| Formula | Case | Method | Remark | E$_{t}$ − E$_{v}$ (+1/0), a-In$_{3}$GaZn$_{2}$O$_{8}$ [eV] |
|---|---|---|---|---|
| single oxygen vacancy with an added NH unit near the amorphous HfO$_{2}$/amorphous In$_{3}$GaZn$_{2}$O$_{8}$ heterointerface | 0.5 Å into the amorphous In3GaZn2O8 from interface 1 | TASK | one site in one model; one charge is only metastable; the glass itself may hold the carrier; the passivant doesn't stay bonded at the defect; the same calculation in HSE06 missed its lab check | -0.72 |